Calculated properties

Compound & Space group & Functional & Result \\
\hline
Nb$_{3}$V$_{3}$Mo$_{6}$Si$_{4}$ & P1, triclinic & r2SCAN & mean Nb–neighbor distance (14 nearest neighbors) 2.847 Å \\
Ta2TiNb3W8Cr2 & Pm & r2SCAN & mean Nb–neighbor distance (14 nearest neighbors) 2.956 Å; mean Ti–neighbor distance (14 nearest neighbors) 2.947 Å \\